At the r2SCAN+rVV10 level, Pnma ThSe2(101) on P21/c As2Se3(010) shows a W_sep of 0.290 J/m^2, a minimum interfacial distance of 2.80 angstrom and an interface dipole barrier of 0.171 eV. According to r2SCAN+rVV10, the cubic aluminum arsenide (110)/cubic SiGe(110) interface has a W_sep of 2.37 J/m^2, a minimum interfacial distance of 2.38 angstrom and an interface dipole barrier of -0.435 eV. At the r2SCAN+rVV10 level, the cubic copper(111)/tetragonal silver gallium sulfide (110) interface, fit 4 (remark: this method failed a lab check: work of separation) shows a W_sep of 1.40 J/m^2. According to r2SCAN+rVV10, the rhombohedral RbTmS2(10-14)/tetragonal copper indium diselenide (110) interface has a W_sep of 0.568 J/m^2, a minimum interfacial distance of 2.29 angstrom and an interface dipole barrier of -1.52 eV. At the r2SCAN+rVV10 level, the hexagonal LaZn5(0001)/tetragonal tungsten disilicide (110) interface shows a W_sep of 3.05 J/m^2, a minimum interfacial distance of 2.53 angstrom and a work function difference (film minus the substrate) of 0.510 eV. At the r2SCAN+rVV10 level, the monoclinic hafnium oxide (10-1)/trigonal praseodymium oxyselenide (01-11) interface shows a W_sep of 1.41 J/m^2, a minimum interfacial distance of 2.10 angstrom and an interface dipole barrier of 1.02 eV. According to r2SCAN+rVV10, I41/a CaZnF4(001) on Cmcm Ta3N5(110) has a W_sep of 1.12 J/m^2, a minimum interfacial distance of 1.91 angstrom and an interface dipole barrier of -0.525 eV. At the r2SCAN+rVV10 level, the cubic potassium magnesium fluoride (100)/cubic strontium manganite (100) interface shows a W_sep of 1.81 J/m^2, a minimum interfacial distance of 2.00 angstrom and an interface dipole barrier of -3.13 eV. At the r2SCAN+rVV10 level, the cubic V3Sb(111)/cubic copper(111) interface, fit 2 shows a W_sep of 3.29 J/m^2, a minimum interfacial distance of 2.46 angstrom and a work function difference (film minus the substrate) of -1.00 eV. At the r2SCAN+rVV10 level, the orthorhombic sodium tetrafluoroaluminate (010)/rhombohedral Sb2Te2Se(0001) interface shows a W_sep of 0.213 J/m^2, a minimum interfacial distance of 3.25 angstrom and an interface dipole barrier of -0.141 eV. At the r2SCAN+rVV10 level, the cubic boron nitride (110)/tetragonal tristrontium silicate (101) interface shows a W_sep of 1.45 J/m^2, a minimum interfacial distance of 1.41 angstrom and an interface dipole barrier of 2.17 eV. At the r2SCAN+rVV10 level, the cubic silver oxide (110)/cubic silicon(110) interface shows a W_sep of 3.14 J/m^2, a minimum interfacial distance of 1.65 angstrom and an interface dipole barrier of -0.572 eV. At the r2SCAN+rVV10 level, the cubic cadmium telluride (110)/tetragonal copper indium sulfide (110) interface, fit 2 shows a W_sep of 0.366 J/m^2, a minimum interfacial distance of 2.61 angstrom and an interface dipole barrier of -0.323 eV. According to r2SCAN+rVV10, the cubic silver(111)/monoclinic niobium pentoxide (100) interface (remark: this method failed a lab check: work of separation) has a W_sep of 0.700 J/m^2. At the r2SCAN+rVV10 level, the rhombohedral copper aluminum oxide (01-12)/cubic silver iodide (100) interface shows a W_sep of 0.358 J/m^2, a minimum interfacial distance of 2.56 angstrom and an interface dipole barrier of -0.647 eV. At the r2SCAN+rVV10 level, the cubic ZrMo2(110)/monoclinic dicopper tin trisulfide (010) interface (remark: this method failed a lab check: work of separation) shows a W_sep of 3.50 J/m^2.